First-principles data

We ran DFT-r2SCAN on MgAu₆Zn₅ [Immm, no. 71] and found that its N(EF) is 0.22 per eV per atom.
When Mg₅InSn₆ [Immm, no. 71] is calculated with DFT-r2SCAN, the N(EF) is 0.36 per eV per atom.
When InRhSbO₆ [P-31c, no. 163] is calculated with DFT-r2SCAN, the N(EF) is 0.32 per eV per atom.
When Y₈PdAg₂ [C2/m, no. 12] is calculated with DFT-r2SCAN, the N(EF) is 0.85 per eV per atom.
We ran DFT-r2SCAN on Co₂VGe [P6₃/mmc, no. 194] and found that its N(EF) is 0.45 per eV per atom.
When Sr₂MgRh₃As₄ [P-4m2, no. 115] is calculated with DFT-r2SCAN, the N(EF) is 0.47 per eV per atom.
When Sc₂Rh₄Ir₂B [I4/mmm, no. 139] is calculated with DFT-r2SCAN, the N(EF) is 0.49 per eV per atom.
When CoAl₁₂ [Im-3, no. 204] is calculated with DFT-r2SCAN, the N(EF) is 0.40 per eV per atom.
We ran DFT-r2SCAN on Pd₈Ga₂Te [C2/m, no. 12] and found that its N(EF) is 0.43 per eV per atom.
We ran DFT-r2SCAN on Zr₃Ni₆P₅ [Pmmn, no. 59] and found that its N(EF) is 0.44 per eV per atom.
We ran DFT-r2SCAN on Mg₆GaSi [Amm2, no. 38] and found that its N(EF) is 0.38 per eV per atom.
When ScMgAg₄ [Cmmm, no. 65] is calculated with DFT-r2SCAN, the N(EF) is 0.52 per eV per atom.
We ran r2SCAN+rVV10 on Mo₃Te₂S₄ [P3m1, no. 156] and found that its N(EF) is 0.087 per eV per atom.
When Mn₈N [P4₂/mnm, no. 136] is calculated with DFT-r2SCAN, the N(EF) is 0.60 per eV per atom.
We ran DFT-r2SCAN on Ba5Cu [Cm] and found that its N(EF) is 0.57 per eV per atom.
When Y₂Al₃ [Immm, no. 71] is calculated with DFT-r2SCAN, the N(EF) is 0.58 per eV per atom.
When Ti3Ir2Zn [P-3m1] is calculated with DFT-r2SCAN, the N(EF) is 0.83 per eV per atom.
We ran DFT-r2SCAN on La2Pd3CuSb4 [P-4m2] and found that its N(EF) is 0.33 per eV per atom.
We ran DFT-r2SCAN on Sr₂Zn₃AlSn₄ [P-4m2, no. 115] and found that its N(EF) is 0.18 per eV per atom.
When MgHg₂ [I4/mmm, no. 139] is calculated with DFT-r2SCAN, the N(EF) is 0.25 per eV per atom.
We ran DFT-r2SCAN on Pd₂ZnIn [P4/mmm, no. 123] and found that its N(EF) is 0.36 per eV per atom.
We ran DFT-r2SCAN on Sr₂RuCu₃Ge₄ [P-4m2, no. 115] and found that its N(EF) is 0.44 per eV per atom.
When Sr₂Au₄In₃Sn [P-4m2, no. 115] is calculated with DFT-r2SCAN, the N(EF) is 0.39 per eV per atom.
We ran DFT-r2SCAN on ZrPt9Al2 [P4/mmm] and found that its N(EF) is 0.55 per eV per atom.